H-terminated Si(110) (apart from the reaction site), band of the rock of CH3 bonded to Si (mixed with the wag of SiH2 bonded to C and Si; Si-C stretch of CH3 bonded to Si; the lower in wavenumber of 2 such; one mode per cell) at the reacting site after the step SiH3CH3(g) → SiH2CH3* + H* (at two bonded surface atoms (bare Si and bare Si)), 1.3 nm² surface cell | r²SCAN+rVV10 (remark: not checked against measurements; this method's intensities are noisy on Si and Ge, and weak ones by twofold or more; the product may have lower forms) | IR band intensity per simulation cell (electric field along the surface normal): 5.0 km/mol
OH-terminated amorphous SiO<sub>2</sub> (4.1 OH nm⁻²), band of the rock of CH3 bonded to C (mixed with the rock of CH3 bonded to N; the highest in wavenumber of 3 such; 3 modes per cell) at the reacting site before the step O-H* + O-Hf(NEtMe)3* → (O)2Hf(NEtMe)2* + HNEtMe (earlier: Hf(NEtMe)4 binds at O-H and loses NEtMe as HNEtMe), 1.5 nm² surface cell | DFT-PBEsol (remark: not checked against measurements; one small patch, and a learned potential made the glass; rough, from few k-points) | IR band intensity per simulation cell (sum over both field directions parallel to the surface): 11 km/mol